otherwise H-covered Si(001)-2×1, gain peak (mostly the Sb-H stretch of SbH2 bonded to Ge) in the infrared difference spectrum (after less before, reacting groups only, field normal to the surface, 20 cm-1 line width) of the step SbH3(g) → SbH2* + H* (at the two atoms of one dimer (bare Ge and bare Ge)), 2.4 nm² cell by r2SCAN+rVV10 (remark: not checked against measurements; the product may have lower forms) => height-matched single-line IR intensity gained per simulation cell 10 km/mol